DFT results

CdZnIn₄O₈ (No. 160) / r2SCAN meta-GGA / formation energy: -1.69 eV atom⁻¹
Pd4Zn (R-3m) / r2SCAN meta-GGA / bulk modulus B: 171 GPa
Ti4Nb2Ga3C3 (C2/c) / r2SCAN meta-GGA / electron occupation of the 3d subshell per titanium atom: 2.8 / E_F-referenced center of mass of the occupied Ti 3d partial DOS: -2.42 eV / electron occupation of the 4d subshell per niobium atom: 4.1 / E_F-referenced center of mass of the occupied Nb 4d partial DOS: -3.07 eV / electron occupation of the 4s subshell per gallium atom: 1.2 / E_F-referenced center of mass of the occupied Ga 4s partial DOS: -6.09 eV
PdCuAu₆ (No. 123) / r2SCAN meta-GGA / elastic constant C11: 179 GPa / elastic constant C12: 151 GPa / elastic constant C13: 145 GPa / elastic constant C33: 180 GPa / elastic constant C44: 36.5 GPa / elastic constant C66: 38.1 GPa
Y₄CTeSe₂ (No. 10) / r2SCAN meta-GGA / E_F-referenced center of mass of the occupied Te 5p partial DOS: -4.30 eV / electron occupation of the 4p subshell per selenium atom: 4.7 / E_F-referenced center of mass of the occupied Se 4p partial DOS: -4.28 eV
MgPtAu₄ (No. 15) / r2SCAN meta-GGA / real part ε_1 of the complex permittivity for 633 nm light: -7.5 / imaginary part of the dielectric constant at a wavelength of 633 nm: 13
PrZn2Al2 (I4/mmm) / r2SCAN meta-GGA / avg. Bader charge (Pr): 1.42 e / avg. Bader charge (Zn): -1.37 e / avg. Bader charge (Al): 0.66 e
Cs2BeO2 (C2/m) / r2SCAN meta-GGA / cell volume per atom: 23.0 Å³ per atom
Nb2OsB2 (P4/mnc) / r2SCAN meta-GGA / elastic constant C11: 542 GPa / elastic constant C12: 155 GPa / elastic constant C13: 221 GPa / elastic constant C33: 426 GPa / elastic constant C44: 190 GPa / elastic constant C66: 177 GPa
NH₄NiGa₂(PO₄)₃·2H₂O (No. 15) / r2SCAN+U / avg. Bader charge (N): -1.14 e / avg. Bader charge (H): 0.57 e / avg. Bader charge (Ni): 1.43 e / avg. Bader charge (Ga): 2.09 e / avg. Bader charge (P): 3.89 e / avg. Bader charge (O): -1.48 e
Zr₂CuGeSi₃ (No. 63) / r2SCAN meta-GGA / Zr 4d contribution to N(E_F) in states per eV per Zr atom: 0.49 / Cu 3d contribution to N(E_F) in states per eV per Cu atom: 0.099 / Ge 4s contribution to N(E_F) in states per eV per Ge atom: 0.015 / Ge 4p contribution to N(E_F) in states per eV per Ge atom: 0.13 / Si 3p contribution to N(E_F) in states per eV per Si atom: 0.17
Pb2US4I (C2/m) / r2SCAN+rVV10 / hole eff. mass (b direction): 0.58 m_e / hole mass 9° off the bc-plane normal: 0.65 m_e / valence-band hole effective mass at an angle of 9° to c: 3.0 m_e
Fr₅Pt₃N₃ (No. 189) / r2SCAN+rVV10 / average Bader volume of Fr: 38.9 Å^3 / average Bader volume of Pt: 32.7 Å^3 / average Bader volume of N: 14.2 Å^3
VPt (No. 123) / r2SCAN meta-GGA / L* (CIELAB colour): 83 / CIELAB a*: 0.00 / color parameter b*: 1 / CIE 1976 a,b chroma: 1
Fe₃Cr₂Ti(PO₄)₆ (No. 1) / r2SCAN+U / magnetic moment per atom: 0.06 μB per atom
Y4IrSe3 (Cmmm) / r2SCAN meta-GGA / magnetic moment per atom: 0.00 μB per atom
LiCaAlN₂ (No. 14) / r2SCAN meta-GGA / splitting of the top two valence bands: 0.00 eV
Mg6In5Bi (Immm) / r2SCAN meta-GGA / unscreened Drude ħω_p: 7.63 eV / minimum unscreened ħω_p over polarizations: 7.12 eV / lowest plasmon frequency: 11.58 eV / negative of the ratio of the real to the imaginary part of the permittivity at 633 nm: 1.1 / solar energy absorption of an opaque layer: 18 % / VLT (10 nm film): 17 %
LaNiSb (No. 187) / r2SCAN meta-GGA / real part ε_1 of the complex permittivity for 633 nm light: 4.6 / imaginary part of the dielectric constant at a wavelength of 633 nm: 11
Mg₃VAu₁₂ (No. 123) / r2SCAN meta-GGA / cell volume per atom: 17.3 Å³ per atom
V₂CoPt₉ (No. 123) / r2SCAN meta-GGA / distance between the nearest vanadium and platinum atoms: 2.69 Å / distance between the nearest cobalt and platinum atoms: 2.74 Å / nearest-neighbour spacing d(Pt–Pt): 2.74 Å
SrLaIr (P21/m) / r2SCAN meta-GGA / elastic constant C44: 17.3 GPa / elastic constant C55: 6.2 GPa / elastic constant C66: 36.4 GPa / elastic constant C15: 6.3 GPa / elastic constant C25: 1.7 GPa / elastic constant C35: -4.4 GPa
Ta₂Fe₃Rh (No. 194) / r2SCAN meta-GGA / electron occupation of the 5d subshell per tantalum atom: 4.1 / E_F-referenced center of mass of the occupied Ta 5d partial DOS: -2.58 eV / electron occupation of the 3d subshell per iron atom: 6.7 / E_F-referenced center of mass of the occupied Fe 3d partial DOS: -2.96 eV / electron occupation of the 4d subshell per rhodium atom: 8.2 / E_F-referenced center of mass of the occupied Rh 4d partial DOS: -3.73 eV
HfTiCSe (No. 187) / r2SCAN meta-GGA (remark: metallic, and in good metals electrons carry most of the heat) / Pugh's ductility index (B/G): 1.39 / P-wave velocity V_P: 6.03 km/s / transverse wave speed c_T: 3.66 km/s / mean acoustic wave velocity: 4.04 km/s / Debye temp.: 491 K / minimum lattice thermal conductivity: 1.2 W m-1 K-1
Zr₄Ga₃ (No. 191) / r2SCAN meta-GGA / unscreened Drude ħω_p: 4.09 eV / minimum unscreened ħω_p over polarizations: 3.29 eV / lowest plasmon frequency: 16.23 eV / solar energy absorption of an opaque layer: 41 % / VLT (10 nm film): 19 % / width of the energy range where the principal components of Re ε differ in sign: 0.00 eV
Pt₂InBi₂ (No. 11) / r2SCAN meta-GGA / electron occupation of the 6s subshell per bismuth atom: 1.8 / E_F-referenced center of mass of the occupied Bi 6s partial DOS: -10.98 eV / electron occupation of the 6p subshell per bismuth atom: 3.1 / E_F-referenced center of mass of the occupied Bi 6p partial DOS: -3.06 eV
ErY₃S₆ (No. 148) / HSE06 hybrid DFT (remark: 4f levels left out) / theoretical electronic band gap: 3.62 eV
CaZr₂F₁₀ (No. 15) / HSE06 hybrid DFT / theoretical electronic band gap: 8.20 eV
BaAu₂SnSe₄ (No. 40) / r2SCAN+rVV10 / cell volume per atom: 28.4 Å³ per atom
Lu₂Sn₂O₇ (No. 227) / r2SCAN meta-GGA / avg. Bader charge (Lu): 2.27 e / avg. Bader charge (Sn): 2.58 e / avg. Bader charge (O): -1.38 e
LiPbNp2O8 (C2/m) / HSE06 hybrid DFT / maximum magnitude of the atomic-sphere moment μ(Np): 0.94 μ_B / maximum magnitude of the atomic-sphere moment μ(Pb): 0.14 μ_B
C₄H₁₂N₂O₁₃Si₆ (No. 15) / r2SCAN+rVV10 / crystallographic density D_x: 2.12 g cm⁻³